{"formula": "gas-phase dissociative electron attachment e⁻ + SiI(OMe)3 → Si(OMe)3 + I⁻", "xc": "ωB97M-V//ωB97X-D3(BJ)", "remark": "not checked against measurements", "thermochemical threshold energy at 0 K [eV]": 0.70}
{"formula": "CH₃OH adspecies on the Al termination of Al₃Ta(110)", "xc": "r2SCAN+rVV10//rev-vdW-DF2", "remark": "the same calculation in rev-vdW-DF2 missed its lab check", "adsorption energy (negative if bound) [eV]": -0.83, "formation energy (against CH4(g), H2O(g) and H2(g)) [eV]": 0.45}